First-principles data

Crystal & System & Functional & Remark & Result \\
\hline
non-crystalline InGaZnO4 formed by cooling at 270 kelvin per picosecond & In atom (bonded to 4 O; to 5 O without the defect; 1.77 Å from the defect) at an O vacancy holding one H (charge -1; as H on metal; the missing O was bonded to 1 In and 3 Zn; nearest metals In at 1.6 Å, In at 1.8 Å, Zn at 2.0 Å, Zn at 3.6 Å and In at 3.9 Å) & LAK on r2SCAN geometries & such values missed their lab check, which had only other elements; a learned potential made the glass; metals trap two of the electrons, and in HSE06 such forms are almost never as stable as charge +1; includes a lasting rearrangement of the glass & ¹¹⁵In NQCC (C_Q) -208 MHz \\
amorphous In-Ga-Zn oxide (In:Ga:Zn = 2:1:3) & In atom (bonded to 5 O; to 6 O without the defect; 3.70 Å from the defect) at interstitial H (charge -1; as H on metal; nearest metals Ga at 1.6 Å, Ga at 2.0 Å, Zn at 2.6 Å, Zn at 3.1 Å and In at 3.3 Å) & r2SCAN & such values missed their lab check, which had only other elements; a learned potential made the glass; usually not the lowest form at this charge & ¹¹⁵In NQCC (C_Q) 262 MHz; electric-field-gradient (EFG) asymmetry η 0.53 \\
amorphous oxide with a metal composition of In:Ga:Zn = 1:1:4 & In atom (bonded to 6 O; 3.54 Å from the defect) at interstitial H (charge -1; as H on metal; nearest metals Zn at 1.6 Å, Zn at 1.7 Å, Zn at 2.9 Å, Ga at 3.2 Å and In at 3.5 Å) & HSE06 on r2SCAN geometries & such values missed their lab check, which had only other elements; a learned potential made the glass; usually not the lowest form at this charge; includes a lasting rearrangement of the glass & ¹¹⁵In NQCC (C_Q) -125 MHz \\
amorphous In-Ga-Zn oxide (In:Ga:Zn = 2:3:1) & In atom (bonded to 6 O; 3.97 Å from the defect) at interstitial H (charge +1; as a hydroxyl; nearest metals Ga at 2.4 Å, Zn at 2.8 Å, In at 2.8 Å, In at 3.4 Å and In at 3.5 Å) & HSE06 on r2SCAN geometries & such values missed their lab check, which had only other elements; a learned potential made the glass & ¹¹⁵In NQCC (C_Q) -235 MHz \\
amorphous oxide with a metal composition of In:Ga:Zn = 3:1:1 & In atom (bonded to 6 O at 2.05 to 2.47 Å), defect-free, melt-quenched sample 4 & r2SCAN with semicore states & such values missed their lab check, which had only other elements; a learned potential made the glass & ¹¹⁵In NQCC (C_Q) 224 MHz \\
amorphous oxide with a metal composition of In:Ga:Zn = 3:1:2 & In atom (bonded to 5 O; 2.65 Å from the defect) at interstitial H (charge -1; as a hydroxyl; nearest metals In at 2.6 Å, In at 2.7 Å, In at 3.0 Å, In at 3.0 Å and In at 3.1 Å) & HSE06 on r2SCAN geometries & such values missed their lab check, which had only other elements; a learned potential made the glass; the structure isn't a minimum in HSE06; it may ionize in a larger cell; metals trap two of the electrons, and in HSE06 such forms are almost never as stable as charge +1; includes a lasting rearrangement of the glass & ¹¹⁵In NQCC (C_Q) 206 MHz \\
amorphous oxide with a metal composition of In:Ga:Zn = 5:1:6 & In atom (bonded to 6 O; 3.79 Å from the defect) at an O vacancy holding two H (charge +2; as one H on metal and a hydroxyl; the missing O was bonded to 1 In, 1 Ga and 1 Zn; nearest metals Zn at 1.7 Å, Ga at 2.0 Å, In at 2.8 Å, Zn at 3.3 Å and Zn at 3.3 Å) & HSE06 on r2SCAN geometries & such values missed their lab check, which had only other elements; a learned potential made the glass & ¹¹⁵In NQCC (C_Q) -140 MHz \\
In2O3 with an amorphous structure & In atom (bonded to 5 O at 2.06 to 2.20 Å), defect-free, melt-quenched sample 4 & LAK on r2SCAN geometries & such values missed their lab check, which had only other elements; a learned potential made the glass & ¹¹⁵In NQCC (C_Q) -68 MHz \\
amorphous oxide with a metal composition of In:Ga:Zn = 1:2:1 & In atom (bonded to 5 O; 3.56 Å from the defect) at interstitial H (charge -1; as H on metal; nearest metals Zn at 1.6 Å, Ga at 1.8 Å, In at 3.1 Å, Ga at 3.2 Å and Ga at 3.2 Å) & LAK on r2SCAN geometries & such values missed their lab check, which had only other elements; a learned potential made the glass; usually not the lowest form at this charge; the sign means little, as η is near 1 & ¹¹⁵In NQCC (C_Q) 239 MHz \\
amorphous In-Ga-Zn oxide (In:Ga:Zn = 10:1:1) & In atom (bonded to 5 O at 2.09 to 2.30 Å), defect-free, quenched sample 3 & r2SCAN with semicore states & such values missed their lab check, which had only other elements; a learned potential made the glass; the sign means little, as η is near 1 & ¹¹⁵In NQCC (C_Q) 189 MHz \\
amorphous In-Ga-Zn oxide (In:Ga:Zn = 4:2:3) & In atom (bonded to 6 O at 2.09 to 2.31 Å), defect-free, quenched sample 2 & r2SCAN & such values missed their lab check, which had only other elements; a learned potential made the glass & ¹¹⁵In NQCC (C_Q) -152 MHz; electric-field-gradient (EFG) asymmetry η 0.36 \\
amorphous oxide with a metal composition of In:Ga:Zn = 5:1:3 & In atom (bonded to 6 O; 3.48 Å from the defect) at interstitial H (charge -1; as a hydroxyl; nearest metals Zn at 2.6 Å, In at 2.6 Å, Zn at 3.0 Å, In at 3.0 Å and In at 3.2 Å) & HSE06 on r2SCAN geometries & such values missed their lab check, which had only other elements; a learned potential made the glass; it may ionize in a larger cell; metals trap two of the electrons, and in HSE06 such forms are almost never as stable as charge +1; includes a lasting rearrangement of the glass & ¹¹⁵In NQCC (C_Q) -174 MHz \\
amorphous In-Ga-Zn oxide (In:Ga:Zn = 4:1:1) & In atom (neighbours O at 2.12, 2.12, 2.15, 2.30, 2.33 and 2.42 Å; nearest metal In at 3.18 Å; 2.7 Å from the defect) at interstitial H (charge +1; as a hydroxyl; nearest metals In at 2.6 Å, Zn at 2.6 Å, In at 2.7 Å, In at 2.8 Å and Ga at 3.2 Å) & HSE06 on r2SCAN geometries & such values missed their lab check, which had only other elements; a learned potential made the glass & ¹¹⁵In NQCC (C_Q) -248 MHz; electric-field-gradient (EFG) asymmetry η 0.70 \\
amorphous ternary oxide containing indium and gallium in a mole ratio of 3 to 1 & In atom (neighbours O at 2.08, 2.18, 2.18 and 2.19 Å; H at 1.92 Å; nearest metal In at 3.09 Å; 1.92 Å from the defect) at an O vacancy holding one H (charge +1; as H on metal; the missing O was bonded to 3 In and 1 Ga; nearest metals In at 2.1 Å, In at 2.4 Å, In at 2.5 Å, Ga at 3.2 Å and Ga at 3.4 Å) & HSE06 on r2SCAN geometries & such values missed their lab check, which had only other elements; a learned potential made the glass; includes a lasting rearrangement of the glass & ¹¹⁵In NQCC (C_Q) -238 MHz; electric-field-gradient (EFG) asymmetry η 0.70 \\
amorphous oxide with a metal composition of In:Ga:Zn = 2:2:1 & In atom (bonded to 5 O and 1 H; to 6 O without the defect; 2.06 Å from the defect) at interstitial H (charge -1; as H on metal; nearest metals In at 1.8 Å, In at 2.1 Å, Ga at 3.3 Å, Zn at 3.4 Å and In at 3.6 Å) & r2SCAN & such values missed their lab check, which had only other elements; a learned potential made the glass; usually not the lowest form at this charge & ¹¹⁵In NQCC (C_Q) -136 MHz; electric-field-gradient (EFG) asymmetry η 0.34 \\
amorphous In-Zn oxide (In:Zn = 1:5) & In atom (bonded to 5 O at 2.06 to 2.54 Å), defect-free, quenched sample 2 & r2SCAN & such values missed their lab check, which had only other elements; a learned potential made the glass & ¹¹⁵In NQCC (C_Q) 116 MHz; electric-field-gradient (EFG) asymmetry η 0.78 \\